DFT results

With r2SCAN+D3(BJ)-ATM, we obtain for the (100) surface plane of Pt7AlGe2 in I4/mmm (6.0-Å-thick slab) a DOS within ~0.2 eV of EF of 0.399 states/eV per atom.